First-principles data

Al6 Fe1 in Cmcm, #63, Ge atom occupying an Al lattice site (site 2 of 3), on 1 of 24 sublattice sites by LDA → N(E) within ~0.4 eV of E_F 0.354 states/eV per atom
Sn2 Ti1 V5 in P-4m2, #115, Ge atom occupying a Sn lattice site, on 1 of 8 sublattice sites by PBEsol → N(E) within ~0.4 eV of E_F 1.354 states/eV per atom
Ir1 O6 Sc2(001) surface in P42/mnm, #136, film 18.7 angstroms in thickness by r2SCAN → N(E) within ~0.2 eV of E_F 0.693 states/eV per atom
Ag1 Pd1 Zr4 in P4/mmm, #123, neutral Zr vacancy (12-fold site), 24-atom simulation cell, with respect to the elemental phases by MS-B86bl (remark: doubtful: it includes the strain energy of another functional's geometry) → defect formation energy 3.07 eV
Al1 Ir1 Ni1 Y2(100) surface in Imm2, #44, film 4.1 angstroms in thickness by vdW-DF2 → vacuum work function 3.56 eV
Au2 C1 N1 V4 in P-3m1, #164, Si atom occupying a C lattice site, on 1 of 4 sublattice sites by PBEsol → N(E) within ~0.4 eV of E_F 0.728 states/eV per atom
La1 Pd2 Sc1 in P4/mmm, #123, neutral La vacancy, cell size N_atoms = 32 by r2SCAN → N(E) within ~0.4 eV of E_F 0.701 states/eV per atom
Al1 O4 V1 in F-43m, #216, Ru atom occupying a vanadium lattice site, on 1 of 4 sublattice sites by HSE06 → substitutional energy 7.63 eV
Pd3 Sr2 in C2/c, #15, Ta atom occupying a Sr lattice site, on 1 of 12 sublattice sites by rev-vdW-DF2 → N(E) within ~0.4 eV of E_F 0.435 states/eV per atom
K2PtSe2 in C2/m by r2SCAN → average volume per atom 27.1 Å^3/atom
Au2 In1(101) surface in I4/mcm, #140, film 9.1 angstroms in thickness by HSE12s → theoretical band gap 0.00 eV
Sn4Zn4Te5Se3 in Cmm2 by vdW-DF3-opt2 (remark: doubtful: it includes the strain energy of another functional's geometry) → formation energy from the elements -0.31 eV atom⁻¹
Rh4 Sb1 Sn3 in Pm, #6 by HSE06 → N(E) within ~0.4 eV of E_F 0.333 states/eV per atom
Tl2O2ClBr in Pmm2, sheet, 1 layer by HSE06+D3 → average nearest-neighbour interatomic distance 2.351 Å, z_max − z_min of the atomic positions 5.951 Å, cell length a 3.718 Å, cell parameter along the b axis 4.148 Å
Cu2 F4 O4 Pb1 Sr3 in Amm2, #38 by SevenNet-l3i5 (machine-learned potential) → Hill shear modulus 37.72 GPa, polycrystalline Young's modulus (Hill) 98.53 GPa, maximum zone-centre vibrational frequency of the computational cell 415.1 cm⁻¹, E_mix (ref. Sr2CuO2F2 and Pb2CuO2F2, both I4/mmm) -7.587 meV/atom, Voigt-Reuss-Hill Poisson ratio ν_VRH 0.306, longitudinal wave speed c_L in a polycrystal 4.819 km s⁻¹
In5Sn in R32, (10-10) surface, 8.2 Å film by HSEsol (remark: doubtful) → N(E) within ~0.2 eV of E_F 0.400 states/eV per atom